DFT results

Within r2SCAN, against HSE06's band edges, Coᵢ in ordered In₁.₅Al₀.₅O₃ in R3̄, No. 148 is found to have a deepest defect level measured from the nearest band edge of 1.58 eV.

Cuᵢ in MgTa₂N₄ in Cmcm, No. 63 was studied in r2SCAN, against HSE06's band edges, where its deepest defect level measured from the nearest band edge equals 0.25 eV.